Computed values

With DFT-HSE06, we obtain for the (110) surface of Au₂AgZn [P4/mmm] (film thickness 4.2 Å) (remark: doubtful) an electron work function of 4.46 eV.
Calculations on a film, in (110) orientation, of MoO₂ (approximately 10 Å thick, with Se on the outermost O sites) with optB88-vdW yield an electron work function of 4.98 eV.
With DFT-HSE06, we obtain for a film, in (001) orientation, of LaCoGe₂ (around 8 Å in thickness) an electron work function of 4.06 eV.
Calculations on a sheet of TaSnPt2Se8 [Pm] (2 layers) with rVV10 yield an electron work function of 5.30 eV.
With SG4, we obtain for the (10-10) surface of PtCu₄Ga [P-3m1] (film thickness 7.2 Å) an electron work function of 4.77 eV.
Calculations on the (11-20) surface of Co₂Pd₃Ni [P3m1] (film thickness 5.3 Å) with DFT-PBEsol yield an electron work function of 4.86 eV.
Calculations on the (001) surface of La₅YIn₆ [Immm] (film thickness 8.2 Å) with DFT-r2SCAN yield an electron work function of 3.12 eV.
With optB88-vdW, we obtain for the (100) surface of Zn₂VO₄ [C2/m] (film thickness 15.2 Å) an electron work function of 4.65 eV.
Calculations on the (11-20) surface of Zr₂Se [P6₃/mmc] (film thickness 6.9 Å) with DFT-HSE06 yield an electron work function of 3.54 eV.
With DFT-r2SCAN, we obtain for the (110) surface of CrRh₂Te₄ [C2/m] (film thickness 11.3 Å) (remark: doubtful) an electron work function of 4.87 eV.
With optB88-vdW, we obtain for the (100) surface of HfZrGa2 [I-4m2] (9.6 Å film) an electron work function of 4.06 eV.
Calculations on the (100) surface of Sc₅Al₃ [I4/mmm] (film thickness 10.9 Å) with rMS-RPBEl yield an electron work function of 3.31 eV.
Calculations on a film, in (110) orientation, of BaVS₃ (around 11 Å in thickness) with SOGGA yield an electron work function of 3.36 eV.
Calculations on a film, in (001) orientation, of YS (approximately 11 Å thick, with Mn on the outermost Y sites) with HSE12s (remark: doubtful: this k-mesh is coarse for a metal) yield an electron work function of 3.35 eV.
With DFT-HSE06, we obtain for the (100) surface of NbNi₈ [I4/mmm] (film thickness 15.0 Å) (remark: doubtful) an electron work function of 4.40 eV.
With DFT-PBEsol, we obtain for the (10-10) surface of Zr₃Ir₂RhGa₃ [P-62m] (film thickness 18.6 Å) an electron work function of 4.16 eV.